First-principles data

Formula  Symmetry  System  Method  Remark  Result
trigonal C1 I2 Zr2  P-3m1  -  r²SCAN  -  density 6.26 g/cm³; energy above competing phases 24 meV/atom; cohesive energy 5.33 eV/atom; states at Fermi level 0.14 per eV per atom
cubic Bi1 Ga4 Sb3  P-43m  -  r²SCAN  -  magnetic moment 0.00 μB/atom
monoclinic Cu2 Ge1 Te4 Zn1  Pc  temperature: 600, bands: hse06, carriers: holes, doping: 19  perturbation theory (r2SCAN)  -  electronic permittivity, as AMSET was given it 13.1
LaIrSb3  Pbcm  -  r²SCAN  -  bulk modulus 84 GPa
orthorhombic Ag3 Ge4 P6 Pb1  Fmm2  -  r²SCAN  -  shear modulus 36 GPa; Young's modulus 92 GPa
hexagonal Au1 C1 Hf2  P63/mmc  -  r²SCAN  -  magnetic moment 0.00 μB/atom
Sr9O7  R-3m  -  r2SCAN+rVV10  -  volume 20.5 Å³/atom
tetragonal Ca1 Cu1 Li1 S4 Si1  I-4  -  r²SCAN  -  density 2.87 g/cm³; energy above competing phases 30 meV/atom
tetragonal Se3 Sr1  P4/n  -  r2SCAN+rVV10  -  density 5.24 g/cm³; energy above competing phases 50 meV/atom; cohesive energy 3.66 eV/atom
Cu2Ge3O8  C2/m  -  r2SCAN+U  -  free path beyond which half of the heat is carried at 300 K by the Boltzmann equation in r2SCAN+U 75.3 nm; share of the heat-carrying phonons' scattering that is by four-phonon collisions at 300 K by the Boltzmann equation in r2SCAN+U 3.4 %; rise in the lattice thermal conductivity in r2SCAN+U at 300 K with one isotope of each element 1.2 %
AgCu4CdSn2Te4Se4  P-42m  (112) surface  PBEsol  -  surface energy 0.40 J/m2
orthorhombic As1 In1 S1  Pnma  -  HSE06+D3  relaxed again to a volume 8% smaller than its try's  highest vibration at Γ, without the longitudinal shift, in HSE06 315 cm⁻¹; share of the strongest infrared line in the strength of all, in HSE06 35 %; strength of the strongest infrared line in HSE06 344 km/mol per formula unit; strength per volume of all the infrared lines in HSE06 14.48 km/mol per Å³
Lu2CrSbO7  Imma  -  r2SCAN+U  -  formation energy -2.92 eV/atom
rhombohedral BaTiO3  -  -  r²SCAN  -  hydrostatic piezoelectric coefficient 23.5 pC/N; least principal strain coefficient in a field along the polar axis 5.4 pC/N; largest piezoelectric shear coefficient 331.0 pC/N; largest coupling of a shear thickness vibration 78.5 %; sensing figure of a clamped film 10.1 GV/m
orthorhombic As1 Nd1 Se1  Pnma  -  r2SCAN+rVV10  4f moments left out  magnetic moment 0.00 μB/atom
NaBiSe2  Fd-3m  temperature: 600, bands: hse06, carriers: electrons, doping: 19  AMSET without the carriers' screening of phonons (r2SCAN's bands fitted to HSE06's, with spin-orbit coupling)  -  Seebeck coefficient with 10¹⁹ electrons per cm³ at 600 K by AMSET -416 μV/K; peak power factor with electrons at 600 K by AMSET 9.3 μW/(cm K²); peak power factor with electrons at 600 K by AMSET along the best axis 9.3 μW/(cm K²); ratio of the best axis's peak power factor with electrons at 600 K by AMSET to the worst axis's at that doping 1.0; peak figure of merit with electrons at 600 K for an assumed lattice 0.41
orthorhombic F5 In2 N1 Zn1  Pmn21  -  r2SCAN+rVV10  -  calculated band gap 0.93 eV
tetragonal N4 Sr1  I4/mmm  -  r²SCAN  the magnetic order is undecided  magnetic moment 0.10 μB/atom
triclinic Ir5 Li3 Ni1 Zn1  P1  -  r²SCAN  the magnetic order is undecided  largest atomic moment 0.54 μB; magnetisation 0.06 T; size of the spin polarisation at Fermi level 8 %; lead of parallel spins over the best other order 2 meV per magnetic atom
tetragonal Hf1 N2 Sc1  P4/nmm  spin-orbit: if heavy  the Boltzmann equation for a metal (r2SCAN, scaled by Ziman's formula, with PBEsol's spin-orbit correction)  -  phonon-limited resistivity at 77 K by Ziman's formula in r2SCAN, with any correction for spin-orbit coupling 1.21 μΩ cm
monoclinic ordered ScTa0.1Nb0.9O4  P2  -  r²SCAN  without LO-TO splitting  highest zone-center phonon 826 cm-1
orthorhombic Ba1 Hf2 O6 Yb1  Pmn21  temperature: 300, mass of: Yb, mass: 40.0  Boltzmann equation in r2SCAN, with Yb's mass set to 40  -  mean lattice thermal conductivity at 300 K by the Boltzmann equation in r2SCAN, with one element's mass changed 3.98 W/(m K); lattice thermal conductivity in its best direction at 300 K by the Boltzmann equation in r2SCAN, with one element's mass changed 4.14 W/(m K); lattice thermal conductivity in its worst direction at 300 K by the Boltzmann equation in r2SCAN, with one element's mass changed 3.87 W/(m K); ratio of the best direction's lattice thermal conductivity to the worst's at 300 K by the Boltzmann equation in r2SCAN, with one element's mass changed 1.07; mean lattice thermal conductivity with one isotope of each element at 300 K by the Boltzmann equation in r2SCAN, with one element's mass changed 4.00 W/(m K); mean width of the phonons, as a share of their frequency, at 300 K by the Boltzmann equation in r2SCAN, with one element's mass changed 2.61 %
olivine-type Mn2SiS4  -  -  r²SCAN  -  shear modulus 31 GPa; Young's modulus 80 GPa
orthorhombic Cu1 K1 S2  Cmcm  -  HSE06  -  calculated least direct gap 1.88 eV
rhombohedral ordered ZnTe0.5Se0.5  R3m  -  DD-RSH-CAM with spin-orbit coupling  -  calculated excess of the least direct gap over the band gap by DD-RSH-CAM 0.00 eV
monoclinic Ca2 Fe1 H6 Pd1  C2/m  -  r²SCAN  -  magnetic moment 0.00 μB/atom
ZnNi(BO3)2  R-3  (11-26) surface, no spin  r²SCAN  -  surface energy 1.94 J/m2
monoclinic Al1 Cs1 Se2  C2/c  -  r²SCAN  -  density 3.79 g/cm³; energy above competing phases -109 meV/atom; cohesive energy 3.73 eV/atom
monoclinic As2 Pb1 Te4  C2/m  -  r2SCAN+rVV10  -  volume 31.7 Å³/atom
tetragonal Ni1 Sc2 Tc1  P4/mmm  (1 0 2) surface  r²SCAN  -  work function 3.90 eV
YSc2Zr2N5  C2/m  -  anisotropic Eliashberg theory in r2SCAN  -  superconducting temperature by anisotropic Eliashberg theory in r2SCAN, with any correction for spin-orbit coupling 1.3 K
cubic ordered Sr0.5Ca0.5NiH3  Fm-3m  (2 1 1) surface, no spin  r²SCAN  -  work function 2.78 eV